AsSbU in P4/nmm, lanthanum on the uranium site (LaU), 1 in every 8 substituted | LDA | density of states within about 0.4 eV of the Fermi level: 1.829 states/eV per atom | spin polarisation near the Fermi level: 9.88 % | net spin moment of the cell: 1.826 μB | largest spin moment on one atom: 1.598 μB
Y8IrZn2 in C2/m | PET-MAD-S 1.6 (machine-learned potential) | formation energy: -0.34 eV/atom
AuSiY in P$\bar{6}$m2, (11$\bar{2}$0) facet, 10.7 Å thick | PBEsol | surface energy: 1.62 J/m2
CrPPd in P$\bar{6}$2m, (10$\bar{1}$0) facet, 21.9 Å thick | HISS | work function: 4.43 eV
In$_{2}$S$_{3}$ in Pbam, isolated sheet, 2 ML | r²SCAN+D3(BJ) | mean distance to the nearest neighbour: 2.489 Å | height between the outermost atoms: 8.233 Å | mean spacing of the layers: 4.843 Å
Mn3N in P-6m2, (11-20) surface, 5.1 Å film | HSE06 | density of states within about 0.2 eV of the Fermi level: 0.198 states/eV per atom | spin polarisation near the Fermi level: 48.03 %
InIr$_{2}$W in P4/mmm | OFR2 | calculated band gap: 0.00 eV
Ru$_{3}$Ti$_{5}$, (110)-oriented slab, t ≈ 9 Å, outermost Ru atoms replaced with Ni | PBEsol | work function: 4.05 eV
Ag$_{2}$Al in C2/c, (100) facet, 14.2 Å thick | r²SCAN+D3(BJ) | calculated band gap: 0.00 eV
La2PdSi3 in P6/mmm, As substituting for Si, 1 in 12 | PBEsol | substitution energy: -0.24 eV
Pt7Cu2 in P-31m, neutral B interstitial, 27-atom cell, Pt-rich | PBEsol | formation energy: -0.04 eV
Ge4Sn4SeS3Te4 in Pm | r²SCAN (remark: doubtful: it includes the strain energy of another functional's geometry) | formation energy: -0.19 eV/atom
SbAt3 in R-3, sheet, 3 layers | HSE06+D3(BJ) | calculated band gap: 2.00 eV
L12 Fe$_{3}$Pt in Pm$\bar{3}$m, tin on the iron site (SnFe), 1 in every 24 substituted | PET-OMat-S (machine-learned potential) | substitution energy: 0.02 eV
Hf2TiZrO8 in I-4 | MACE-MPA-0 (machine-learned potential) | volume: 11.2 Å³/atom
GePRu$_{2}$Y in I4mm, neutral germanium monovacancy (VGe), 25-atom supercell | HSE12 | density of states within about 0.4 eV of the Fermi level: 0.359 states/eV per atom